Calculated properties

With DFT-PBEsol, we obtain for IrSbTe in P213, No. 198 (+2% biaxial strain in the (111) plane) (remark: doubtful: two programs disagree under PBEsol) an average electron effective mass of 0.69 m₀. Calculations on HBr phase III in Cmc21 (-2.4% biaxial strain in the (001) plane) with r²SCAN+D3(BJ) (remark: doubtful) yield an average electron effective mass of 0.38 m₀. Calculations on X2-yttrium orthosilicate in C2/c, No. 15 (+2% biaxial strain in the (001) plane) with DFT-PBEsol yield an average electron effective mass of 0.52 m₀. Calculations on Ba4Cu2S5O in C2/m, No. 12 with DFT-PBEsol yield an average electron effective mass of 0.34 m₀. Calculations on 3C-aluminum nitride (+4.5% shear strain between [110] and [001]) with DFT-PBEsol (remark: doubtful) yield an average electron effective mass of 0.37 m₀. Calculations on C5H4N2O3Te2 in P-1, No. 2 with r²SCAN+D4 (remark: doubtful) yield an average electron effective mass of 2.25 m₀. With DFT-HSE06, we obtain for Au2SiSe3 in Cmc21 (on the lattice of Ag2SiSe3) an average electron effective mass of 0.41 m₀. With r²SCAN+D3(BJ), we obtain for C7H6FN3O4S2 in P1 (+2.4% biaxial strain in the (001) plane) (remark: doubtful) an average electron effective mass of 6.69 m₀. With DFT (LDA), we obtain for As2TeSeBr2 in P1, No. 1 an average electron effective mass of 0.34 m₀. Calculations on YSeCl in Pmmn, No. 59 with vdW-DF (remark: doubtful) yield an average electron effective mass of 0.73 m₀. With DFT-HSE06, we obtain for SrMnWO6 in P312, No. 149 an average electron effective mass of 2.45 m₀. With rVV10, we obtain for C10H10I2N2Pd in C2/m (remark: doubtful: the cell isn't fully relaxed) an average electron effective mass of 0.72 m₀.